Simulation summary

PBEsol on HSE06 geometries predicts that S on O's site next to interstitial F in monoclinic HfO2 in P21/c (charge 0, spin 1/2, on the O site with 3 Hf at a mean 2.08 Å, about C1 symmetry, nucleus: S with 3 O at 2.24 to 2.53 Å, 4 Hf at 2.45 to 2.64 Å and 1 F at 2.54 Å, part of the defect and with the most spin) (remark: this charge is never the stable one; the isotropic part lacks core polarization) has an A_iso(³³S) of 24.4 MHz and a ³³S axial hyperfine coupling constant b (where A∥ = a + 2b) of 52.8 MHz.
HSE06 predicts that a Si–S defect pair (Si_Al–S_N) in wurtzite AlN (charge +1, spin 1/2, about Cs symmetry, nucleus: S with 3 Al at 2.23 to 2.27 Å and 1 Si at 2.30 Å, part of the defect, 2.3 Å from the atom with the most spin) (remark: the isotropic part lacks core polarization) has an A_iso(³³S) of 2.09 MHz and a ³³S axial hyperfine coupling constant b (where A∥ = a + 2b) of 0.39 MHz.